Computed values

[r²SCAN] RuLaC2 (Cmcm): formation energy = -0.33 eV per atom
[r²SCAN] TaInTlKSe4 (I222): volume = 31.5 Å³ per atom
[rVV10] Pt2Hf3SSe9 (P3m1), uniaxial [1-100] strain of +0.5%: lowest optical phonon at the zone centre (negative if imaginary) = 12.78 cm⁻¹
[PBEsol] TaCsOCl4 (C2): static dielectric constant = 7.6